Simulation summary

SrLi2SiO4 [#152] | AMSET without the carriers' screening of phonons (r²SCAN's bands fitted to HSE06's, with spin-orbit coupling) | μ_p at 900 K from AMSET: 0.0 cm2/V·s | peak thermoelectric power factor (PF) for holes calculated with AMSET at 900 K: 0.7 μW/(cm K²) | Seebeck coefficient calculated with AMSET at 900 K and a hole concentration of 10¹⁹ cm⁻³: 659 uV/K | peak p-type ZT at 900 K with an assumed lattice thermal conductivity: 0.07 | AMSET hole mobility along the second-best axis at 900 K: 0.0 cm2/V·s | intrinsic hole–polar-phonon scattering rate at 900 K: 1071.7 per ps
ThPtAl [P-62m] | r2SCAN | magnetic moment: 0.0 Bohr magnetons per atom
MnKBr3 [#62] | r²SCAN+U+rVV10 | G-modulus: 13 GPa | E-modulus: 33 GPa
TbRbS2 [#166] | r2SCAN | density: 4.64 g cm⁻³ | ΔE vs. competing phases: -198 meV per atom
TiCa4N4 [#2] | r²SCAN+rVV10 | G-modulus: 49 GPa | E-modulus: 127 GPa
Dy2VO5 [Pnma] | r²SCAN+U | frequency of the lowest Γ-point optical mode: 74 cm-1
Hf3C2S [#194] | the Boltzmann equation for a metal (r²SCAN, scaled by Ziman's formula, with PBEsol's spin-orbit correction) | r2SCAN Ziman electron-phonon resistivity at 77 K, SOC-corrected where applicable: 2.33 μΩ·cm
Bi2Pb2Se5 [#164] | vdW-DF-cx | E_f: -0.5 eV per atom
Cu2CdSiSe2S2 [C2] | strained cells' levels (r²SCAN, without spin-orbit coupling) | deformation potential constant E_1 for electrons: 5.9 eV
2H-MoSe2 | r²SCAN+rVV10 | average volume per atom: 21 Å^3/atom
Cu2ZnSiS4 [Pmn21] | r²SCAN+rVV10 | E_f: -0.7 eV per atom
Ag2GeSeS2 [#9] | r2SCAN | E_f: -0.3 eV per atom
Mn3NbTi3 (10-12) [#187] | r2SCAN | specific surface energy: 2.1 J/m2
SrCaSi [Pnma] | optB86b-vdW | magnetic moment: 0.0 Bohr magnetons per atom
YIr2Si2 [I4/mmm] | Meep, on r²SCAN | extinction ratio of the wire-grid polariser at a wavelength of 193 nm: 25.2 dB | wire-grid polarizer transmittance at 193 nm: 29 %
AlNiTm4 [#216] | r2SCAN | average volume per atom: 23 Å^3/atom
BiGeTe3 [#148] | HSE06 | calculated direct band gap: 0.89 eV
Zn4Rh3 [#148] | r2SCAN | λ⟨ω²⟩ (r2SCAN, with any SOC correction): 49 meV² | logarithmic average phonon frequency ω_log: 14.0 meV
WCdMg2O6 [#146] | HSE06, with r²SCAN's spin-orbit correction | calculated band gap energy E_g of the photodiode material: 4.17 eV
BiAgPd3 (10-3) [#11] | PBEsol | specific surface energy: 1.1 J/m2
RbCuZrTe3 [P21/m] | r2SCAN | bulk modulus B_0: 26 GPa
FeTbB [#129] | r2SCAN | density: 7.82 g cm⁻³ | ΔE vs. competing phases: 25 meV per atom | D(E_F): 0.57 per eV per atom
In2Ba3O6 [#139] | TASK | excess of the minimum direct energy gap over E_g (DFT, TASK functional): 0.61 eV
VCeO4F [#12] | r²SCAN+U | magnetic moment: 0.0 Bohr magnetons per atom